We ran r²SCAN on Ta5VCr2 (#139) (biaxial ε_∥ = +4.5%, (110) plane) and found that its cell length a is 4.440 Å, its unit-cell edge length c is 13.50 Å, its crystallographic density D_x is 13.28 g/cc, its mean nearest-neighbour (NN) spacing is 2.747 Å, its shortest bond length from Ta to its first coordination sphere is 2.708 Å and its longest Ta–neighbour distance in the first coordination sphere is 3.622 Å.
We ran optB88-vdW on La2TaPt4Si3 (#115) and found that its D(E) averaged from about 0.2 eV below to about 0.2 eV above E_F is 0.610 states/eV per atom.